Computed values

Within r2SCAN ΔSCF, a Zn atom (with a share of the trapped electrons; neighbours O at 1.94 and 2.09 Å; nearest metal Zn at 2.36 Å; 2.7 Å from the defect) at interstitial H (charge -1; as a hydroxyl; nearest metals Zn at 2.4 Å, Ga at 2.4 Å, Zn at 2.4 Å, Zn at 2.7 Å and Zn at 2.7 Å) in amorphous Ga-Zn oxide (Ga:Zn = 1:2) (remark: not checked against measurements; a learned potential made the glass; metals trap two of the electrons, and in HSE06 such forms are almost never as stable as charge +1; without the cell's charged background, about 0.2 eV higher per unit of positive charge) is found to have a core-level Zn 2p binding-energy shift (relative to its element's mean in the defect-free film) of 0.20 eV. Within transition-state theory on HSE06-D3(BJ)//r2SCAN+rVV10 with a CCSD(T) cluster correction, the etch step (*O)3Si(CH3) + HCl(g) → (*O)3SiCl + CH4(g) (HCl replacing CH3) on amorphous SiO2 with 4.1 Si-CH3 per nm² (at the Si that starts bonded to O at 1.61, O at 1.64, O at 1.66 and C at 1.84 Å, whose 1.84 Å bond breaks, 1.45 nm² cell) (remark: r2SCAN+rVV10 missed its lab check on barriers; may include the release of crowding strain; one patch of a glass that a learned potential made; one site of one small amorphous model) is found to have a log10 of the rate of crossing the barrier in s⁻¹ (from the gas at 1 Torr, per free site, 25 °C) of -33.8, a log10 of the rate of crossing the barrier in s⁻¹ (from the gas at 1 Torr, per free site, 250 °C) of -18.1, a log10 of the rate of crossing the barrier in s⁻¹ (from the gas at 1 Torr, per free site, 600 °C) of -9.7, a log10 of the rate constant of crossing the barrier in s⁻¹ (from the adsorbed state, 25 °C) of -29.9, a log10 of the rate constant of crossing the barrier in s⁻¹ (from the adsorbed state, 250 °C) of -12.0 and a log10 of the rate constant of crossing the barrier in s⁻¹ (from the adsorbed state, 600 °C) of -2.5. Within PBE0-D3(BJ), the gas-phase reaction YCp3(NH2Me) → YCp3 + MeNH2 is found to have a Y-N distance to the leaving ligand in the reactant of 2.524 Å, a total Wiberg-Mayer bond order to the leaving ligand of 0.35, a relaxed force constant of the bond that breaks of 66 N/m, a Bader charge on the leaving ligand in the reactant of 0.04 e and an electronic dissociation energy to unrelaxed fragments of 105 kJ/mol. tetragonal (P42/nmc) ZrO2 with Co on 6.25% of the cation sites and compensating vacancies on 3.12% of the O sites (stress-free, one quasi-random Zr30Co2O62 cell) was studied in r²SCAN (remark: not checked against measurements), where its mean optical permittivity equals 5.03. Within PBE0-D3(BJ)//ωB97X-D3(BJ), the gas-phase dissociation SiMe3(OMe) → SiMe3 + OCH3 (remark: not checked against measurements) is found to have a bond dissociation energy at 0 K of 4.73 eV. The band of the rock of SiH2 bonded to two Si (the lower in wavenumber of 2 such; one mode per cell) at the reacting site before the step H* + H* → H2(g) (with both atoms from the first of two neighbouring top atoms that aren't dimerised (SiH-H and SiH-H); each site atom also has an outer H) on H-covered Si(001)-2×1 (2.4 nm² cell) was studied in r2SCAN+rVV10 (remark: not checked against measurements; this method's intensities are noisy on Si and Ge, and weak ones by twofold or more; less sure, as it couples to atoms that were held), where its infrared intensity (per cell, field normal to the surface) equals 0.0 km/mol. Within harmonic transition-state theory on rev-vdW-DF2, loss of one H atom from adsorbed SiH2N(CH3)2 to the surface, forming SiHN(CH3)2* and H*, on Si-terminated Mo3Si(110) (remark: this method missed its lab check on barriers) is found to have a log10 of the forward rate constant in s⁻¹ (200 °C) of 9.4, a log10 of the forward rate constant in s⁻¹ (300 °C) of 10.1 and a log10 of the forward rate constant in s⁻¹ (400 °C) of 10.6. zirconium-alloyed rutile TiO2 containing 1 Zr in place of Ti per 8 formula units ((110) film clamped to the lattice of RuO2, space group P1, the ideal rutile cell's axes a ≤ b, single domain at 0 K and fixed strain) was studied in PBEsol (remark: the same calculation in r2SCAN+rVV10 missed its lab check; functionals give different space groups; for one orientation of the dopants; seems to include a switch that may be irreversible; the cell is polar, so this may be a frozen ferroelectric's response; r2SCAN+rVV10 missed a lab check of how strain shifts anatase's soft mode; undoped rutile TiO2 comes out much too soft), where its polarization induced by 1 MV/cm (normal to the film, in the softer sense) equals 34.00 μC/cm² and its energy density stored at 1 MV/cm (normal to the film, in the softer sense) equals 14.89 J/cm³. Within r2SCAN+rVV10//rev-vdW-DF2, the I-transfer step from adsorbed CH3CH2I to the Ir(111) surface, CH3CH2I* → C2H5* + I* (remark: not checked against measurements) is found to have a reaction energy (each species adsorbed separately) of -1.45 eV. the gas-phase dissociative ionization e⁻ + InMe(OH)2 → In(OH)2⁺ + CH3 + 2 e⁻ was studied in CCSD(T)//ωB97X-D3(BJ) (remark: not checked against measurements), where its thermochemical threshold energy at 0 K equals 10.40 eV. Within r²SCAN, an O atom (bonded to 2 In and 1 Zn; 3.49 Å from the defect) at an O vacancy holding one H (charge -1; as H on metal; the missing O was bonded to 2 Ga and 2 Zn; nearest metals Zn at 1.3 Å, Zn at 1.6 Å, Ga at 2.3 Å, In at 2.8 Å and Ga at 3.2 Å) in amorphous InGaZnO4 (cooled at 3 K/ps) (remark: not checked against measurements; a learned potential made the glass; it may ionize in a larger cell; metals trap two of the electrons, and in HSE06 such forms are almost never as stable as charge +1; without the cell's charged background, about 0.2 eV higher per unit of positive charge; with the core hole its sign may differ) is found to have an initial-state O 1s binding-energy shift (relative to its element's mean in the defect-free film) of -0.19 eV and an initial-state O 1s binding-energy shift (relative to the same atom without the defect) of -0.22 eV. A silicon dopant on a selenium site in 2H-Se2W was studied in HSE06 (remark: a charge may not be stable), where its transition level above valence band (-1/-2) equals 1.36 eV and its transition level below conduction band (-1/-2) equals 0.15 eV.